DFT results

Calculations on Nb3SiTe6 [Pnma, #62] with r2SCAN+rVV10 yield a minimum Si–Te interatomic distance of 2.69 Å, a minimum Nb–Si interatomic distance of 2.72 Å and a minimum Nb–Te interatomic distance of 2.75 Å. With r2SCAN, we obtain for VCrCoIr [Pmmm, #47] a magnitude of the spin contribution to the chromium magnetic moment in the presence of SOC of 2.56 Bohr magnetons and a magnitude of the spin contribution to the cobalt magnetic moment in the presence of SOC of 1.45 Bohr magnetons. With r2SCAN, we obtain for Ag2Au4Zn3 [C2/m] an average Bader charge of Ag of 0.08 e, an average Bader charge of Au of -0.45 e and an average Bader charge of Zn of 0.55 e. Calculations on MgIn6Cl8 [R-3] with r2SCAN+rVV10 yield an energy spacing of the two uppermost valence bands of 0.13 eV.